{"formula": "Zn2SiO4", "sg": "I-42d", "case": "+1.5% biaxial strain in the (001) plane, other dimensions held", "xc": "HSE06@PBE", "computed band gap [eV]": 4.50, "lab value": "unstrained Zn2SiO4 (willemite, R-3): band gap = 5.4 eV"}
{"formula": "orthorhombic platinum nickel silicide PtNiSi2", "sg": "Pmc2_1", "case": "+2% strain applied along the [010] axis", "xc": "DFT-PBE", "computed band gap [eV]": 0.00}
{"formula": "tetragonal strontium titanium tin oxide SrTi2SnO6", "sg": "P4/mmm", "case": "P = 1.5 GPa", "xc": "DFT-PBE", "computed band gap [eV]": 1.52}
{"formula": "FeB-type LaCu", "xc": "DFT-PBEsol", "computed band gap [eV]": 0.00}
{"formula": "trigonal hafnium zirconium tin sulfide HfZrSnS6", "sg": "P3m1", "case": "P = 4 GPa", "xc": "DFT-PBE", "computed band gap [eV]": 0.00}
{"formula": "tetragonal Hf2GeSiO8", "sg": "I-4m2", "case": "cell parameters taken from Hf2SnSiO8", "xc": "HSEsol", "computed band gap [eV]": 6.02}
{"formula": "orthorhombic tin hydride SnH4", "sg": "Pban", "xc": "PBE0", "computed band gap [eV]": 6.59}
{"formula": "rhombohedral ScGaSe2Te", "sg": "R3m", "xc": "PBE+D3(BJ)", "remark": "doubtful: the gap is so narrow that the bands may be crossed or inverted", "computed band gap [eV]": 0.11}